r²SCAN with HSE06 band edges predicts that antisite Sc on the Ag sublattice in delafossite AgScO2 in R-3m has a number of unpaired electrons in the +2 charge state of 0.00, a number of unpaired electrons in the +1 charge state of 1, a number of unpaired electrons in the 0 charge state of 0.00 and a number of unpaired electrons in the -1 charge state of 1.
r²SCAN with HSE06 band edges gives antisite S on the O sublattice in Y3ONS2 in C2/m a number of unpaired electrons in the +1 charge state of 1 and a number of unpaired electrons in the 0 charge state of 0.00.
r²SCAN+rVV10 with HSE06 band edges predicts that Zn vacancy in Cd4ZnTe5 in R3m has a spectral width of the emission at T = 300 K (e⁻ capture, initial q = -1) of 0.32 eV.
DFT-r2SCAN predicts that Ag2MgSnS4(110) in I-4 (terminated by half a plane of AgMg, with S beneath) has an outward relaxation of surface Ag atoms relative to the slab center of -0.74 Å and an outward relaxation of surface Mg atoms relative to the slab center of -1.45 Å.
DFT-HSE06 gives Bi2NiTiO6(11-20) in R3 (O-terminated, with half a plane of O and O beneath, from the bulk band edges) a valence band maximum below the vacuum level of 6.67 eV.
DFT-r2SCAN predicts that Y5Al(101) in P4/mmm (Y-terminated, with Y beneath and, on the other side, Y-terminated, with YAl beneath) has a γ_avg of 1.14 J m-2 and an average isotropic surface stress (positive = tensile) of 0.7 N/m.
r²SCAN with HSE06 band edges predicts that F on S's site in ScInS2 in R-3m (in the growth that favours it most) has an energy of formation for net charge +1 with the electron chemical potential at the VBM of 0.22 eV and an energy of formation for net charge 0 with the electron chemical potential at the VBM of 1.05 eV.
r²SCAN with HSE06 band edges predicts that a vacant H site in K2MgH4 in I4/mmm (Wyckoff position 4e at (0, 0, 0.15)) has a number of unpaired electrons in the +1 charge state of 0.00, a number of unpaired electrons in the 0 charge state of 1 and a number of unpaired electrons in the -1 charge state of 0.00.
DFT-r2SCAN predicts that a random alloy of SnxGe1−xO2 (x = 0.5) in P4_2/mnm has an alloy formation energy relative to the end members of 43.9 meV atom⁻¹, a mixing enthalpy interaction parameter of 0.527 eV per shared site, a density of 6.63 g/cm³ and a relative volume of mixing ΔV_mix/V_Vegard of 0.3 %.
DFT-HSE06 gives a vacant As site in cubic BAs in F-43m (remark: v_As(+1) can rearrange into a lower defect; shallow levels aren't counted) a highest stable charge state q_max of 1 e.
r²SCAN+rVV10 with HSE06 band edges predicts that C on the P site in ordered InAs0.5P0.5 in I-42d has a charge-state transition level (-/0) referenced to the VBM of 0.03 eV and a charge-state transition level (-/0) under the CBM of 0.88 eV.
DFT-HSE06 gives Sr3Al4O9(100) in P-1 (O-terminated, with Sr beneath, from the bulk band edges) a valence band maximum below the vacuum level of 6.20 eV.
r²SCAN with HSE06 band edges predicts that F on the O site in tetragonal zircon BiVO4 in I4_1/amd (in the growth regime where the defect forms most readily) (remark: further charges may be stable) has a formation energy for E_F in the middle of the band gap of 0.01 eV.
r²SCAN with HSE06 band edges predicts that a vacant Pb site in Pb4ZrTi3O12 in I4mm (in the growth regime where the defect forms most readily) (remark: further charges may be stable) has an energy of formation for net charge -1 with the electron chemical potential at the VBM of 3.63 eV and an energy of formation for net charge -2 with the electron chemical potential at the VBM of 3.72 eV.
DFT-r2SCAN gives NaCl-type RhH(110) (RhH-terminated, with RhH beneath) a direction-averaged surface stress (tensile positive) of 1.9 N/m.
r²SCAN+rVV10 gives the (100) surface of Ba2As2S5 in Pca21 (ending in S (out of AsS) over As (out of AsS) and S) an E_SS − E_V (filled surface states) of 0.33 eV and a direction-averaged surface stress (tensile positive) of -0.1 N/m.
DFT-r2SCAN predicts that Ba6PdAg(10-11) in P-31c (Ba-terminated, with Ba, Ba and Pd beneath) has a work function of 2.29 eV.
DFT-HSE06 gives CdBeO2(102) in I-42d (O-terminated, with Cd2Be2O2 beneath, from the bulk band edges) a valence band maximum below the vacuum level of 6.99 eV.
DFT-r2SCAN gives GdCuO2(11-20) in R-3m (GdCuO2-terminated, with GdCuO2 beneath, from the bulk band edges) an electron affinity of 1.28 eV.
DFT-r2SCAN predicts that a neutral Be vacancy in RbZnBe3F9 in P-6c2 (Be-rich) has a ΔE_f of 12.08 eV.
DFT-r2SCAN predicts that a dilute Cr solute in Mo15S19 in P6_3/m (remark: it replaces Mo; with a chemical potential of 0.0 eV for the replaced atom) has a dissolution energy from the elemental solute of -0.10 eV.
DFT-HSE06 gives the (110) surface of wolframite-type MgWO4 in P2/c (ending in O over O, from the bulk band edges) a valence band maximum below the vacuum level of 9.59 eV.
DFT-r2SCAN gives the (100) surface of LiAlSi in F-43m (ending in half a plane of LiAl over Si, from the bulk band edges) a valence band maximum below the vacuum level of 3.64 eV.
DFT-r2SCAN gives a random alloy of GaN0.927As0.073 in F-43m an atomic volume of 12.0 Å³ per atom.
DFT-r2SCAN gives LaAlO3(001) in Imma (terminated by half a plane of O, with O beneath) an outward relaxation of surface O atoms relative to the slab center of -0.30 Å.
r²SCAN with HSE06 band edges predicts that Eu on Sr's site in α-NaFeO2-type SrHfN2 in R-3m has a charge-state transition level (0/+) referenced to the VBM of 0.89 eV and a charge-state transition level (0/+) under the CBM of 0.30 eV.
r²SCAN with HSE06 band edges gives antisite Sn on the Cd sublattice in CdSnF6 in R-3 (in the growth regime where the defect forms most readily) (remark: further charges may be stable) a formation energy for E_F in the middle of the band gap of -1.67 eV.
r²SCAN+rVV10 predicts that a self-trapped hole in YAuS2 in R-3m (remark: no self-trapped carrier was found) has a trapping energy of 0.00 eV.
r²SCAN with HSE06 band edges gives antisite As on the Si sublattice in chalcopyrite CdSiAs2 a number of unpaired electrons in the +1 charge state of 0.00, a number of unpaired electrons in the 0 charge state of 1 and a number of unpaired electrons in the -1 charge state of 0.00.
DFT-HSE06 gives a complex of Ge on the Zr site and Al on the Zr site in m-ZrO2 (remark: the host may rearrange around Al_Zr–Ge_Zr(+2); shallow levels aren't counted) a highest stable charge state q_max of 2 e.
r²SCAN with HSE06 band edges predicts that Li on the Mg site in Sr3Mg2Cu2As4 in P-3m1 has a charge-state transition level (-/0) referenced to the VBM of 0.02 eV and a charge-state transition level (-/0) under the CBM of 0.98 eV.
DFT-r2SCAN gives imiterite Ag2HgS2 a d_NN(Hg–S) of 2.39 Å and a d_NN(Ag–S) of 2.50 Å.